DFT results

At the r2SCAN level, the (130) surface of La2MnO2Se2 [Cmc21] shows a surface energy of 0.74 J/m².

According to r2SCAN+rVV10, the (10-2) surface of BiTeS3 [P21/m] (remark: perhaps lowered by a distortion) has a surface energy of 0.13 J/m².